Calculated properties

r²SCAN gives the (110) surface plane of koutekite (Cu5As2) (outermost layer half a layer of Cu, subsurface As and Cu) a direction-averaged surface stress (tensile positive) of 0.8 N/m.